Simulation summary

HSE run on MgZr3C2 (P63/mmc), neutral Zr interstitial, 36-atom cell, from the pure elements (remark: doubtful: it includes the strain energy of another functional's geometry) finished: ΔE_f = 0.84 eV
GAM run on (11-20) Cr2GaN surface (R3m, no. 160), 8.5 Å thick film (remark: doubtful: the cells may be in different spin or electronic states, so their differences needn't come from the stated change) finished: mean density of states in a window of roughly ±0.2 eV centred on E_F = 0.626 states/eV per atom, spin polarisation of the electronic states near the Fermi level = 20.31 %
rev-vdW-DF2 run on (100) YbNi2Ge2 surface (I4/mmm, no. 139), 8.0 Å thick film finished: work function Φ = 4.38 eV
vdW-DF-C09 run on SnGe4SiN8 (F-43m, no. 216), neutral oxygen interstitial defect (O_i), relative to the pure elements, supercell of 28 atoms (remark: doubtful: it includes the strain energy of another functional's geometry) finished: ΔE_f = 0.76 eV
optB88-vdW run on Pd7In (Fm-3m, no. 225), lead atom occupying an indium lattice site (Pb_In), 1/4 substitution (remark: doubtful: it includes the strain energy of another functional's geometry) finished: energy of substitution = 1.18 eV
r²SCAN run on InGa3P3Sb (Pm, no. 6) finished: V/N = 23.7 Å^3/atom
GGA-PBEsol run on potassium cyanide (KCN) (Pmmn, no. 59), (001) surface plane, 15.8 Å thick film finished: electron affinity χ = 1.90 eV
r²SCAN+rVV10 run on (010) YCuSTe surface (P21/c, no. 14), 11.0 Å thick film finished: E_vac − E_VBM = 5.33 eV
HSE run on RbCsAu4As2 (F222, no. 22) (remark: doubtful) finished: n(589 nm) = 4.531
r²SCAN run on YScGe2O7 (C2, no. 5), neutral scandium-on-germanium antisite (Sc_Ge), 33-atom host supercell finished: net spin magnetisation per cell = 1 μ_B, largest on-site spin moment = 0.560 μ_B
GGA-PBEsol run on Hf2MoPt (Fm-3m, no. 225), zirconium atom occupying a hafnium lattice site (Zr_Hf), x_Zr = 12.5% finished: mean density of states in a window of roughly ±0.4 eV centred on E_F = 0.426 states/eV per atom
vdW-DF-cx run on C15 NbCr2 (Fd-3m, no. 227), copper atom occupying a chromium lattice site (Cu_Cr), 1/16 substitution (remark: doubtful: it includes the strain energy of another functional's geometry) finished: energy of substitution = 0.60 eV
HSE run on BaLaAl2Ge2 (P-3m1), (11-20) surface, 4.3 Å film finished: mean density of states in a window of roughly ±0.2 eV centred on E_F = 0.594 states/eV per atom
LDA run on TeAsCl (P63mc, no. 186), freestanding sheet, 2-layer-thick film (remark: doubtful) finished: electron affinity χ = 6.84 eV
GGA-PBEsol run on (100) MoRuAl4 surface (Cmmm, no. 65), 4.5 Å thick film finished: computed band gap = 0.00 eV
r²SCAN+rVV10 run on (001) PbBiO2F surface (P21/m, no. 11), 14.4 Å thick film finished: computed lowest direct bandgap = 2.889 eV
HSE run on (110) Ti2TaMn surface (P4/mmm, no. 123), 16.8 Å thick film (remark: doubtful: it includes the strain energy of another functional's geometry) finished: surface energy = 2.55 J/m2
GGA-PBEsol run on Ca7Sn2GeN2 (Cmmm, no. 65), neutral tin-on-calcium antisite (Sn_Ca) (site 1 of 4), relative to the pure elements, supercell of 24 atoms finished: ΔE_f = 1.45 eV
r²SCAN run on HfAuAl (P-6m2, no. 187), neutral missing gold atom (v_Au), relative to the pure elements, supercell of 36 atoms finished: ΔE_f = 2.70 eV
LDA run on (110) Cs5F4Cl surface (C2/m, no. 12), 8.1 Å thick film finished: electron affinity χ = 1.22 eV
r²SCAN run on YIr2 (P63/mmc, no. 194), tantalum atom occupying an yttrium lattice site (Ta_Y), x_Ta = 25% finished: cell length a = 5.273 Å, c lattice constant = 8.664 Å, average distance from the impurity site to the 16 nearest atoms = 3.124 Å, change in average atomic volume = -2.369 %
HSE run on (100) Cs4RuO4 surface (I4/m, no. 87), 4.3 Å thick film (remark: not the ground state) finished: E_vac − E_VBM = 2.50 eV
GGA-PBEsol run on BaCaZnIn (F-43m, no. 216) finished: lowest optical phonon frequency at Γ (imaginary shown as negative) = 63.58 cm^-1
HSE run on BeCd2Zn5Te8 (R3m, no. 160), neutral missing tellurium atom (v_Te) (site 3 of 8), 48-atom host supercell finished: computed largest eigenvalue gap in the neighborhood of the Fermi level = 1.598 eV, computed gap between the highest occupied and lowest unoccupied levels = 1.598 eV